Simulation summary

When a perovskite SrTiO₃/LaScO₃ (111) superlattice (1:1 cation layers per repeat, no external stress) is calculated with r2SCAN+rVV10 (remark: not checked against measurements), the energy with respect to 0.5 SrTiO₃ + 0.5 LaScO₃ in their perovskite phases is 14.3 meV per formula unit.